DFT results

With r2SCAN meta-GGA, we obtain for a Pt substitutional on Si in 4H-carborundum [#186] (Si_h site, net magnetic moment 2 μB when the charge is 0 and 3 μB when it is -1) (remark: the spin is unsure; this method missed its lab check) a transition level above valence band (0/-1) of 1.39 eV and a transition level below conduction band (0/-1) of 1.22 eV.
With r2SCAN-D4//ωB97X-D3(BJ), we obtain for the gas-phase ion-pair formation e⁻ + TeHMe → TeMe⁺ + H⁻ + e⁻ (remark: not checked against measurements) a thermochemical threshold energy at 0 K of 10.27 eV.
With r2SCAN+rVV10, we obtain for the surface obtained from bare a-InGaZnO4 by exchanging 6.0 O per nm² for 2 Br apiece (1.16 nm² surface cell) (remark: a rebuilt layer, which a real surface needn't reach; from a provisional projection; one patch of a glass that a learned potential made) a mean ICOHP of the intact back bonds to O before the modification (surface Zn bonded to 1 Br of the added atoms) of -2.07 eV and a mean ICOHP of the intact back bonds to O after the modification (surface Zn bonded to 1 Br of the added atoms) of -1.68 eV.
Calculations on the reaction Mo(C6H6)2* → Mo(cyclo[CCHCHCHCHCH])(C6H6)* + H* on Mo(110) precovered with 11.4 O per nm² (1.75 nm² cell) with harmonic transition-state theory on r2SCAN+rVV10//rev-vdW-DF2 (remark: the same calculation in rev-vdW-DF2 missed its lab check on clean surfaces' barriers; the layer rearranges into a higher form than its reference, and a lower one may exist; the layer has a lower arrangement that the search missed; the barrier may be too high, as the path starts above the reactants' lowest state) yield a log10 of the backward rate constant in s⁻¹ (300 °C, per site at unit coverages) of -10.5.
Calculations on the gas-phase dissociative ionization e⁻ + Hf(NMe2)(OH) → Hf(OH)⁺ + NMe2 + 2 e⁻ with r2SCAN-D4//ωB97X-D3(BJ) (remark: not checked against measurements) yield a thermochemical threshold energy at 0 K of 10.01 eV.
Calculations on the first intermediate in the aqueous cleavage of the Si-O bond of SiF3-OSiH3 (a cluster model of SiO2) by two HF (3 further explicit waters, etchant at 1 mol/L, its parts already together, associative path; at this point: adduct) with ωB97M-V/SMD//B3LYP-D4 yield a Si-O Wiberg bond order (bond to the leaving group) of 0.67, an intrinsic atomic orbital charge on the central Si of 2.05 e and an intrinsic atomic orbital charge on the leaving O of -1.01 e.
With r2SCAN on r2SCAN+rVV10 geometries, we obtain for a Cl atom (bonded to 3 W of the surface; one of 2 alike) of reacted WCl5 (split into Cl3W (on W) and 2 × Cl (on W)) on clean W(110) (surface coverage 0.88 nm⁻²) (remark: other products may be lower) a Bader charge of Cl (ground state) of -0.62 e, a Bader charge of Cl (with the core hole, counting its charge) of -0.11 e and an adsorbate's gain of Bader electrons with the core hole (which overstates the charge transfer) of 0.54.
With DFT-LDA, we obtain for Ruddlesden-Popper Ba3Zr2O7 ((001) film at 0% biaxial strain, space group Cmcm, the ideal Ruddlesden-Popper cell's axes a ≤ b, single domain at 0 K and fixed strain) (remark: not checked against measurements; functionals give different space groups) a lowest principal static permittivity of 24.2, a middle principal static permittivity of 42.1 and a highest principal static permittivity of 53.1.